Computed values

According to r2SCAN, AgSc(SO4)2 in C2/m has an incompressibility of 38 GPa.
According to r2SCAN, tetragonal Ru-Pt-Al compound RuPt2Al3 in P4/mmm has a number of electrons in occupied 4d states per Ru atom of 7.7, a centroid of the occupied Ru 4d PDOS (E_F = 0) of -2.69 eV, a number of electrons in occupied 5d states per Pt atom of 9.1, a centroid of the occupied Pt 5d PDOS (E_F = 0) of -4.52 eV, a number of electrons in occupied 3p states per Al atom of 2.1 and a centroid of the occupied Al 3p PDOS (E_F = 0) of -5.01 eV.
At the r2SCAN level, Pr3NiGa10 in Pmmm shows a ρλ along the worst axis of 70.6 ×10⁻¹⁶ Ω m².
At the r2SCAN+rVV10 level, the 121Sb Mössbauer effect in monoclinic CsTiSbO4 in P21/m shows a δ_IS (Sb, rel. to InSb) of -2.03 mm/s, an eQV_zz(Sb) of 14.41 mm/s, a Sb-site V_zz of -32.9 ×10²¹ V/m² and an EFG asymmetry (Sb) of 0.10.